Computed values

Formula & Theory & Remark & Bond dissociation energy at 0 K [eV] \\
\hline
the gas-phase dissociation PdCpF → PdF + Cp & B2GP-PLYP-D3(BJ)//ωB97X-D3(BJ) & not checked against measurements; a ground state's spin is unsure & 2.39 \\